DFT results

Formula  System  Method  Remark  N IAO charge (ground state) [e]
Si3N4 with an overlayer of SiO2  N atom (bonded to 3 Si at 1.70 to 1.92 Å; 2.7 Å from the defect's centre; 1.0 Å into the amorphous Si3N4 from the interface) at an O vacancy (charge -1; spin moment 1 μB; 0.4 Å into the amorphous SiO2 from the interface) in a stack  HSE  one small model of the interface; the carrier is trapped on other atoms nearby  -1.10
Al2O3 on (0001) Al0.25Ga0.75N  N atom (bonded to 1 Al at 1.89 Å and 2 Ga at 1.95 Å; 3.2 Å from the defect's centre; 1.3 Å into the Al0.25Ga0.75N from the interface at the N face (000-1) of Al0.25Ga0.75N) at an N dangling bond (backed by three Al) (charge +1; spin moment 2 μB; 1.3 Å into the Al0.25Ga0.75N from the interface at the N face (000-1) of Al0.25Ga0.75N) in a stack  HSE  one small model of the interface; the glass has partly ordered  -0.63